DFT results

| compound | symmetry | case | theory | result |
|---|---|---|---|---|
| Ta₂Co₂InSb | No. 115 | - | r²SCAN+rVV10 | computed VBM–CBM gap 0.75 eV |
| CaPt₃O₆ | No. 65 | temperature: 300 | Boltzmann equation in PET-MAD, on a structure that the potential relaxed and DFT didn't | average lattice thermal conductivity at room temperature from the Boltzmann transport equation with a machine-learned potential 44.50 W/(m·K); phonon thermal conductivity in the direction of highest conductivity at room temperature from Boltzmann transport calculations with an ML potential 53.87 W/(m·K); lowest directional lattice thermal conductivity at room temperature from the Boltzmann transport equation with a machine-learning interatomic potential 34.02 W/(m·K); MLIP-based Boltzmann-transport lattice thermal conductivity anisotropy (highest/lowest direction) at room temperature 1.58; average isotopically pure lattice thermal conductivity at room temperature (BTE, machine-learning potential) 45.13 W/(m·K); mean frequency-normalised phonon linewidth at room temperature from MLIP-based Boltzmann transport 0.61 % |
| CdZnSi₂As₂P₂ | No. 1 | carriers: holes | PBEsol, with the gap widened to HSE06's | ion-clamped dielectric constant (E_g increased to the HSE06 value) 10.5; static dielectric constant ε_0 with a scissor correction to the HSE06 gap 12.6 |
| ZnNi4O5 | R-3m | - | r²SCAN+U | ΔE_f -1.20 eV atom⁻¹ |